| formula | system | functional | remark | reaction energy per molecule relative to the uncoated surface and gas-phase molecules (negative = favorable) [eV] | bare-surface work function Φ0 [eV] |
|---|---|---|---|---|---|
| Cu(111) (clean surface) | ordered monolayer of the carboxylic acid C13H23F3O2 (R-COOH → RCOO* + ½ H2, R = 12,12,12-trifluorododecyl), 3.64 molecules per nm², 1 per cell | r2SCAN+rVV10 on rev-vdW-DF2 geometries | not checked against measurements | -1.77 | 4.95 |